* monoclinic OS3Sr4 (C2/m): r²SCAN theoretical band gap 2.5 eV